DFT results

r²SCAN run on (131) BiZr5 surface in Cmmm, no. 65 finished: work function = 3.88 eV
the study of adsorption in HSE06+D4 (starting from r2SCAN's structures) run on (11-20) InLuO3 surface in P63cm, no. 185 finished: adsorption energy of F by HSE06+D4 = 0.862 eV